| formula | case | method | mean distance from N to 4 Zn neighbours (for the defect's N, 64-site cell, one k-point) [Å] |
|---|---|---|---|
| ZnSe (zinc selenide) | N at the Se position, defect charge -1, local symmetry Td | RPBE at r2SCAN's lattice | 1.976 |